DFT results

Compound; Space group; Case; Method; Remark; Result
Co4InS8; F-43m; (001) surface, 14.4 Å film; HSE06; -; calculated band gap 0.0 eV
Sc3Rh4Ga; R-3m; neutral Sc-site vacancy (V(Sc)) (8-fold site), 32-atom host supercell, chemical potentials taken from the elemental phases; HSE06; doubtful: it includes the strain energy of another functional's geometry; formation energy 3.9 eV